DFT results

formula & symmetry & case & measured & theory & remark & result \\
\hline
ordered ZnS0.75Se0.25 & P3m1, trigonal & +0.5% biaxial strain in the (0001) plane & - & HSE06@PBE & - & computed E_g (direct) 2.731 eV \\
Li3N & P6/mmm & - & - & DFT-LDA & without LO-TO splitting & highest Γ-point phonon frequency 726 1/cm \\
ordered InAl0.5Ga0.5Se3 & P-6m2, hexagonal & - & - & DFT-LDA & doubtful: it includes the strain energy of another functional's geometry & heat of formation -0.5 eV per atom \\
BaTiO3 & Pm-3m, cubic & on the lattice of SrTiO3 & unstrained BaTiO3 (P4mm): electronic permittivity 5.76 (approximate, square of visible refractive index 2.4) & DFT (PBEsol) & - & lowest ω_opt(Γ) (< 0 if imaginary) 101.0 1/cm; average high-frequency dielectric constant 6.701 \\
GeSe & - & ultrathin sheet & - & DFT (PBEsol) & doubtful & IP 6.0 eV \\
Na2NiCoAs2 & P-4m2, tetragonal & - & - & DFT (PBE) & - & a 3.963 Å; c 6.910 Å; calculated density 4.797 g/cm3; mean distance to the closest neighbouring atom 2.588 Å; minimum first-shell distance around Ni 2.383 Å; maximum distance from Ni to its first-shell neighbors 2.383 Å \\
VSn2S6 & P-3m1 & -1.5% uniaxial strain along [0001] & - & DFT-LDA & - & density of states within about 0.2 eV of the Fermi energy 0.337 states/eV per atom; spin polarisation of the electronic states near the Fermi level 81.75 %; largest local magnetic moment (spin contribution) 1.089 μB \\
Mg2PtPd & Fm-3m & -0.5% uniaxial strain along [111] & - & r2SCAN meta-GGA & - & computed band gap 0.0 eV \\